First-principles data

gas-phase reaction cyclo[C(CCH)CHCHCHCHCH] → cyclo[C(CCH)CHCCHCHCH] + H by a collision-limit estimate on PBE0-D3(BJ) with Lindemann falloff (remark: not checked against measurements) → log10 of an upper bound on the rate constant in s⁻¹ at 300 °C, in 100 Pa of N2 -24.5
gas-phase reaction cyclo[C(CH2CH3)(SiI3)CHCHCHCH] → EtCp + SiI3 by a collision-limit estimate on r²SCAN-D4//PBE0-D3(BJ) with Lindemann falloff (remark: not checked against measurements) → log10 of an upper bound on the rate constant in s⁻¹ at 300 °C, in 100 Pa of N2 0.0
gas-phase reaction BH2N(C(CH3)(NCH(CH3)2))(CH(CH3)2) → CH3CH(CH3)NC(CH3)NC(CH3)CH3 + BH3 by transition-state theory on PBE0-D3(BJ) with Lindemann falloff (remark: the same calculation in ωB97M-V missed its lab check on main-group rates; the saddle lies below the separated products) → log10 of an upper bound on the rate constant in s⁻¹ at 300 °C, in 100 Pa of N2 -4.9
gas-phase reaction WOCl → WCl + O by a collision-limit estimate on CCSD(T)//PBE0-D3(BJ) with Lindemann falloff (remark: not checked against measurements) → log10 of an upper bound on the rate constant in s⁻¹ at 300 °C, in 100 Pa of N2 -56.3